We ran HSE06 ΔSCF on r2SCAN+rVV10 geometries on a C atom (in C6H16NSi; bonded to 3 H and C; one of 4 alike) of reacted SiH3(NiPr2) (split into C6H16NSi (on O) and H (on Si)) on a-SiO2 (4.1 OH/nm²) (surface concentration Γ = 0.69 nm⁻²) (remark: not checked against measurements; one small patch, and a learned potential made the glass; the surface is metastable, as it has a lower form; other products may be lower) and found that its C 1s core-level shift (CLS) from the line of C with bonds to 3 H and to C in gas-phase SiH3(NiPr2) is -0.16 eV.
We ran RPBE on r2SCAN geometries on a germanium substitutional on nitrogen (GeN) in cubic tungsten mononitride (WN) (No. 221) (remark: not checked against measurements) and found that its solution energy of Ge relative to bulk Ge and N2 is 4.40 eV.